{"formula": "hydroxylated α-cristobalite SiO₂(101) with 4.9 single silanols per nm²", "case": "reaction O-H* + AlMe2(OiPr) → O-AlMe(OiPr)* + CH4 (first ligand exchange), surface cell area 1.63 nm²", "xc": "r2SCAN+rVV10", "product-state bond length of the newly formed Al–O bond [Å]": 1.73}
{"formula": "Ge(100)-2×1 covered by OH and H (one each per dimer), same-side OH arrangement along the dimer row", "case": "reaction O-H* + AlCl3 → O-AlCl2* + HCl (first ligand exchange), surface cell area 1.28 nm²", "xc": "r2SCAN+rVV10", "product-state bond length of the newly formed Al–O bond [Å]": 1.72}
{"formula": "amorphous InGaZnO4 with 6.9 OH per nm²", "case": "reaction O-AlCl2* + H2O → O-AlCl(OH)* + HCl (co-reactant's ligand exchange; following O-H* + AlCl3 → O-AlCl2* + HCl; the grafted Al is bonded to one O and one OH of the surface), 1.16 nm² cell", "xc": "r2SCAN+rVV10", "remark": "one patch of a glass that a learned potential made", "product-state bond length of the newly formed Al–O bond [Å]": 1.70}